According to r2SCAN meta-GGA, an O atom (bonded to 1 In, 1 Ga and 1 Zn; 3.36 Å from the defect) at interstitial H (charge -1; as H on metal; nearest metals In at 1.7 Å, Zn at 2.7 Å, In at 2.7 Å, Zn at 3.9 Å and Ga at 3.9 Å) in low-density amorphous InGaZnO₄ (5.53 g/cm³) (remark: such values missed their lab check; a learned potential made the glass; usually not the lowest form at this charge; includes a lasting rearrangement of the glass; the sign means little, as η is near 1) has a nuclear quadrupole coupling constant C_Q of ¹⁷O of 5.22 MHz and a quadrupolar asymmetry parameter ηQ of 0.91.
At the scalar-relativistic r2SCAN level, an isolated neutral He–S atom pair (lowest electronic state found, spin-unrestricted) shows a net unpaired electron count at an internuclear distance of 0.05 Å of 0.00, a net unpaired electron count at an internuclear distance of 0.07 Å of 0.00, a net unpaired electron count at an internuclear distance of 0.1 Å of 0.00, a net unpaired electron count at an internuclear distance of 0.125 Å of 0.00, a net unpaired electron count at an internuclear distance of 0.15 Å of 0.00 and a net unpaired electron count at an internuclear distance of 0.2 Å of 0.00.
At the r2SCAN+rVV10 level, the reaction O-SiCl3* + H2O → O-SiCl2(OH)* + HCl (co-reactant's ligand exchange; following O-H* + SiCl4 → O-SiCl3* + HCl; the grafted Si is bonded to one O of the surface) on a-SiO₂ with 4.1 OH/nm² (1.45 nm² cell) (remark: one patch of a glass that a learned potential made) shows a R(Si-O) in the transition-state geometry, new bond of 1.68 angstrom, a R(H-O) in the transition-state geometry, new bond of 1.06 angstrom, a R(H-Cl) in the transition-state geometry, new bond of 1.78 angstrom, a TS bond length of the shorter of the two O–H bonds that are cleaved of 1.06 angstrom, a TS bond length of the longer of the two O–H bonds that are cleaved of 1.42 angstrom and a transition-state interatomic distance of the Si–Cl bond broken in the reaction of 2.41 angstrom.
At the r2SCAN+rVV10 level, Y on the Zr sublattice at the 180° domain boundary on (010) in polar orthorhombic ZrO₂ (Pca2_1, No. 29) (with the tetragonal pattern kept and the polar layers in register, charge -1, defect at (0, 0, 0) of the non-polar parent's cell, one defect per 54 Å² of wall, wall moving with oxygen staying in its cation tetrahedron) (remark: not checked against measurements) shows a domain-wall propagation barrier in the absence of the defect, at equal wall area of 0.096 eV.
At the r2SCAN meta-GGA level, an O atom (bonded to 1 In and 2 Ga; to 2 In and 2 Ga without the defect; 3.51 Å from the defect) at interstitial H (charge -1; as H on metal; nearest metals Ga at 1.7 Å, Ga at 2.2 Å, In at 2.3 Å, In at 2.9 Å and Ga at 3.1 Å) in amorphous In-Ga-O with In:Ga = 1:1 (remark: such values missed their lab check; a learned potential made the glass; usually not the lowest form at this charge; includes a lasting rearrangement of the glass) shows a nuclear quadrupole coupling constant C_Q of ¹⁷O of 4.71 MHz and a quadrupolar asymmetry parameter ηQ of 0.77.
At the BEEF-vdW on rescaled rev-vdW-DF2 geometries level, the W_Ta defect 1.2 Å beneath the Si-terminated (10-12) surface of TaSi₂ (remark: the same calculation in rev-vdW-DF2 missed its lab check on pure metals) shows a substitutional energy of W at the Ta site (μ_W and μ_Ta from the pure solids) of 0.55 eV and an energy of the impurity at this site relative to the same kind of site 4.2 Å deep (negative means more stable here) of -0.03 eV.
According to ωB97M-V/SMD//B3LYP-D4, the second transition state in the aqueous cleavage of the Ge-O bond of GeF3-OSiH3 (a cluster model of SiGe's oxide) by H3PO4 (3 further explicit waters, etchant at 1 mol/L, associative path; at this point: Ge-O forms) has a Wiberg bond index of the Ge–O bond to the leaving group of 0.69, an IAO net charge q(Ge) of the central atom of 1.87 e, a leaving-oxygen IAO charge of -0.96 e and a Wiberg bond index of the forming Ge–O bond of 0.04.
At the B2GP-PLYP-D3(BJ)//ωB97X-D3(BJ) level, the Cl⁺ + Ba + 2e⁻ channel in the electron ionization of gas-phase BaCl (remark: not checked against measurements) shows a minimum energy thermochemically required for the reaction at 0 K of 17.56 eV.
At the rev-vdW-DF2 level, cyclo[C(CH2CH3)CH2CH2CH2CH2CH] adsorbed on Mo(111) (remark: this method missed its lab check) shows an adsorption energy ΔE_ads (exothermic negative) of -1.47 eV and a formation energy w.r.t. CH₄(g) + H₂(g) of 4.87 eV.
At the HSE06 on r2SCAN geometries level, an O atom (bonded to 3 In; 3.19 Å from the defect) at interstitial H (charge -1; as H on metal; nearest metals In at 1.8 Å, In at 2.2 Å, Ga at 2.9 Å, In at 3.0 Å and Zn at 3.7 Å) in amorphous In-Ga-Zn oxide (In:Ga:Zn = 3:1:1) (remark: such values missed their lab check; a learned potential made the glass; usually not the lowest form at this charge; includes a lasting rearrangement of the glass) shows a nuclear quadrupole coupling constant C_Q of ¹⁷O of 5.32 MHz.
According to transition-state theory on optB88-vdW//r2SCAN+rVV10, MoO2Cl2 adsorbed on a full inhibitor layer of iodoethane (bound by EtI + H* → C2H5* + HI; 4.5 per nm²), less one molecule per cell, on a-Al₂O₃ (7.2 OH/nm²) (1.11 nm² cell) (remark: not checked against measurements; one patch of a glass that a learned potential made; the slab has a lower form; with estimated vibrations) has an Arrhenius E_des for intact molecular desorption at 400 °C of 1.05 eV, a log10 of the rate constant for non-dissociative desorption in s⁻¹ at 250 °C of 7.7, a log10 of the rate constant for non-dissociative desorption in s⁻¹ at 400 °C of 9.9 and a log10 of the rate constant for non-dissociative desorption in s⁻¹ at 550 °C of 11.3.
According to r2SCAN meta-GGA, the Σ43 (556)[1-10] symmetric tilt grain boundary in bcc Ta (remark: a lower structure may exist; may depend on the cell's size) has a radius of the largest empty sphere, measured to the nearest atom center of 2.13 angstrom.